HSE06//r2SCAN+rVV10 gives an initially bare In2O3(111) slab in the bixbyite structure with 10.1 O/nm² removed and 2 F added in place of each (1.78 nm² supercell) (remark: a rebuilt layer, which a real surface needn't reach) a highest occupied level of the slab's upper half (relative to vacuum) of -9.21 eV and a lowest unoccupied level of the slab's upper half (relative to vacuum) of -5.29 eV.
HSE06-D3(BJ)//r2SCAN+rVV10 predicts that the reaction Ni* + 2 Cl* + SMe2(g) → Ni vacancy + NiCl2(SMe2)(g) at a top Ni atom (originally bonded to 5 Cl) on NiCl2(10-14) (1.44 nm² cell) (remark: not checked against measurements) has an overall reaction energy per atom removed of 2.13 eV.
transition-state theory on rev-vdW-DF2 with r2SCAN+rVV10's prefactor predicts that a single W adatom on Cl-terminated Si(111) (one Cl per surface Si atom) (remark: the same calculation in r2SCAN+rVV10 missed its lab check on barriers; assumes that the spin changes freely along the path) has a rate per path of hopping in the easiest direction (25 °C) of 2e-21 s⁻¹, a rate per path of hopping in the easiest direction (100 °C) of 1e-14 s⁻¹, a rate per path of hopping in the easiest direction (250 °C) of 4.7e-07 s⁻¹ and a rate per path of hopping in the easiest direction (400 °C) of 0.0082 s⁻¹.
PBEsol + transition-state theory with r2SCAN vibrations predicts that V_Al on the Al-terminated D0_22 Al3Nb(110) surface (unreconstructed surface, lowest-energy termination) (remark: the same calculation in r2SCAN missed its lab check on pure metals' adatoms) has a log10 of the defect's own diffusion coefficient in cm²/s at 300 °C (along [-110]) of -8.4, a log10 of the surface mass-transport diffusivity δD in cm³/s at 100 °C (along [-110], stoichiometric crystal) of -37.0, a log10 of the surface mass-transport diffusivity δD in cm³/s at 300 °C (along [-110], stoichiometric crystal) of -27.4 and a log10 of the surface mass-transport diffusivity δD in cm³/s at 400 °C (along [-110], stoichiometric crystal) of -24.7.
r2SCAN+rVV10 on rescaled rev-vdW-DF2 geometries predicts that the NiSi2(111) slab with one S atom substituted at the Ni site 0.7 Å below its Si-terminated surface (S shifts off the site during geometry optimization) (remark: the same calculation in rev-vdW-DF2 missed its lab check on pure metals) has a substitution energy (S taken from gaseous H2S minus H2, Ni returned to ferromagnetic solid Ni) of 1.03 eV and a segregation energy (from the like site 3.8 Å deep, negative if this site is favored) of -3.62 eV.
RPBE ΔSCF on r2SCAN+rVV10 geometries predicts that an F atom (bonded to W, and to Ru of the surface; F-W 1.99 Å, F-surface Ru 2.25 Å; one of 3 alike) of intact adsorbed WF6 on bare Ru(0001) (coverage 0.99 per nm²) (remark: not checked against measurements) has a core-level F 1s binding-energy shift (relative to F bonded to W in gaseous WF6, after adding the adsorbate-free surface's work function) of -4.22 eV.
r2SCAN+rVV10 predicts that the reaction Co* + 2 Cl* + 2 NH3(g) → Co vacancy + CoCl2(NH3)2(g) at a top Co atom (originally bonded to 5 Cl) on (10-14) surface of CoCl2 (1.49 nm² supercell) (remark: not checked against measurements; another spin state is close in energy) has an overall reaction energy per atom removed of 0.50 eV.
r2SCAN+rVV10 predicts that one Zr atom on free-standing graphene with a divacancy (remark: not checked against measurements; leaving the opening costs more) has a barrier to pass through the sheet from where it lands of 2.36 eV.
RPBE ΔSCF on r2SCAN+rVV10 geometries predicts that a C atom (in C2H5; bonded to 2 H and C, and to 3 Mo of the surface) of reacted EtI (split into C2H5 (on Mo) and I (on Mo)) on bare Mo(110) slab (0.89 nm⁻² coverage) (remark: not checked against measurements; other products may be lower) has a core-level C 1s binding-energy shift (relative to C bonded to 2 H, C and I in gaseous EtI, after adding the adsorbate-free surface's work function) of -2.35 eV.
GGA-PBEsol predicts that Ga_In in hexagonal indium(III) nitride (uncharged) (remark: the host's gap nearly or wholly closes in this functional) has a stretching force constant between Ga and N (the nearest N) of 5.8 eV/Å² and a stretching force constant between Ga and N (the 2nd to 4th nearest N) of 5.3 eV/Å².
GGA-PBEsol predicts that S substituting for Si at the (011) twin boundary in C54 TiSi2 (one solute atom per 1.13 nm², with a the shortest axis and c the longest) (remark: not checked against measurements) has a Rice-Wang change in the work of separation per solute atom (negative if embrittling) (solute at its most stable site on either fracture surface) of -1.70 eV.
HSE06 on r2SCAN+rVV10 geometries gives Pca21-phase ZrO2 with tin on 3.12% of its cation sites and charge-uncompensated vacancies on 1.56% of its O sites (zero external stress, random alloy modelled by one Zr31SnO63 SQS) (remark: not checked against measurements) a computed band gap (counting any defect levels) of 3.58 eV.
PBE0-D3(BJ)//ωB97X-D3(BJ) predicts that the gas-phase dissociative electron attachment e⁻ + MoCl2(NCMe)2 → MoCl(NCMe)2 + Cl⁻ (NCMe: acetonitrile) (remark: not checked against measurements) has a thermochemical threshold energy at 0 K of 1.02 eV.
r²SCAN predicts that a threefold-coordinated Si defect (bonded to three Si) to which H is added, near the interface of HfO2 on (001)-oriented Si (distance from interface 1 0.6 Å, within Si, upper (001) face adjoining HfO2) (remark: one site in one model; this method missed its lab check) has a Si-H bond length (charge state 0) of 1.480 Å, a harmonic Si-H stretch wavenumber (charge state 0) of 2241 cm-1, an anharmonic Si-H stretch wavenumber (charge state 0) of 2176 cm-1, a harmonic Si-D stretch wavenumber (charge state 0) of 1613 cm-1 and an anharmonic Si-D stretch wavenumber (charge state 0) of 1579 cm-1.
r²SCAN predicts that Pd_C in 4H-silicon carbide (2b site, CN = 4 (Si), d_avg = 1.88 Å) has a Bader charge of the Pd atom (defect charge +2) of -1.46 e, a Bader charge of the Pd atom (defect charge +1) of -1.40 e and a Bader charge of the Pd atom (defect charge 0) of -1.40 e.
HSE06 + one-dimensional multiphonon theory gives the F_i–H_i complex in IGZO (InGaZnO4) [P2/m] (ordered cations, spin moment of 2 μB in the +2 charge state and 1 μB in the +1 charge state) (remark: the same atoms are lower as another defect; from an extrapolated curve; such values missed their lab check badly, and real capture can be far faster) a direct multiphonon capture cross-section at 300 K (hole capture at charge +1) of 1.5e-22 cm², a direct multiphonon capture cross-section at 450 K (hole capture at charge +1) of 6.3e-21 cm², a direct multiphonon capture coefficient at 300 K (hole capture at charge +1) of 1.2e-15 cm³/s and an activation energy of the capture cross-section near 300 K (hole capture at charge +1) of 0.27 eV.
r²SCAN gives an H atom (of a hydroxyl; nearest O at 0.977 and 1.79 Å; its O has In at 2.09 Å (which has 5 O), In at 2.15 Å (6 O)) at an O vacancy holding two H (charge +2; as one H on metal and a hydroxyl; the missing O was bonded to 1 In and 2 Ga; nearest metals Ga at 1.8 Å, In at 2.1 Å, Ga at 2.2 Å, In at 3.3 Å and Ga at 3.6 Å) in amorphous In-Ga-O with In:Ga = 1:2 (remark: such values missed their lab check, which had only other elements; a learned potential made the glass; the structure isn't a minimum in HSE06) a quadrupole coupling C_Q of ²H of 0.251 MHz and a field-gradient asymmetry η of 0.09.
RPBE//r2SCAN+rVV10 predicts that the reaction O-WF5* + H → O-WF4* + HF (ligand's removal by a hydrogen atom; following O-H* + WF6 → O-WF5* + HF; the grafted W is bonded to one O of the surface) on α-cristobalite SiO2(101) with 4.9 single silanols per nm² (1.63 nm² cell) (remark: not checked against measurements) has a reaction energy (from the separated reactants to the separated products) of -0.82 eV, a reaction energy (from the separated reactants to the separated products, at the best site found) of -0.78 eV, a reaction energy (from the separated reactants to the adsorbed products, before desorption) of -0.87 eV and a desorption energy of the gaseous product of 0.05 eV.
RPBE on r2SCAN geometries gives Mn diffusion via vacancies in TiAlN2 [I41/amd] (ordered alloy, substitutional on the N site, paired with a N vacancy) (remark: not checked against measurements; a lower path may be missing; activation energies built on it missed their lab check) a migration barrier (in all three dimensions) of 2.84 eV and a top of the highest hop in which the guest moves (above the lowest guest-vacancy pair) of 2.84 eV.
RPBE//r2SCAN+rVV10 gives the etch step *Ni + *OH + HBr(g) → *Ni-Br + H2O(g) (HBr turning OH into H2O; once the site has reacted with 1 HBr) on clean NiO(100) (1.38 nm² supercell) (remark: not checked against measurements; includes a rearrangement after desorption; no Hubbard U) a desorption energy of the gaseous product of -0.68 eV.
r²SCAN gives an O atom (bonded to 4 Zn; 2.91 Å from the defect) at interstitial H (charge +1; as a hydroxyl; nearest metals Zn at 2.5 Å, Zn at 2.6 Å, In at 2.6 Å, In at 2.6 Å and Zn at 2.8 Å) in amorphous In-Zn-O with In:Zn = 1:2 (remark: not checked against measurements; a learned potential made the glass; without the cell's charged background, about 0.2 eV higher per unit of positive charge; with the core hole its sign may differ) an initial-state O 1s binding-energy shift (relative to its element's mean in the defect-free film) of 0.53 eV and an initial-state O 1s binding-energy shift (relative to the same atom without the defect) of 0.14 eV.
ωB97M-V//ωB97X-D3(BJ) gives dissociative electron attachment to gas-phase MoFCl yielding Cl⁻ and MoF (remark: not checked against measurements) a thermochemical threshold energy at 0 K of 0.51 eV.
GGA-PBEsol predicts that diffusion of interstitial Ag in rock salt magnesia (path: the lowest for long-range travel, charge +1) (remark: a rival form or path lies close; not checked against measurements) has a lowest principal value of the saddle's elastic dipole less the ground state's orientation average (positive if it expands the crystal) of -16.8 eV, a middle principal value of the saddle's elastic dipole less the ground state's orientation average (positive if it expands the crystal) of 5.6 eV and a highest principal value of the saddle's elastic dipole less the ground state's orientation average (positive if it expands the crystal) of 11.4 eV.
RPBE//rev-vdW-DF2 predicts that an acetylacetonate (acac) adlayer on Al/Ir-terminated IrAl(110) (1.02 nm² cell, acac: acetylacetonate) (remark: not checked against measurements) has a mean formation energy per adsorbate (1.0 per nm², against CH4(g), H2O(g) and H2(g)) of 6.31 eV, a mean formation energy per adsorbate (2.0 per nm², against CH4(g), H2O(g) and H2(g)) of 6.47 eV and a mean formation energy per adsorbate (4.9 per nm², against CH4(g), H2O(g) and H2(g)) of 7.45 eV.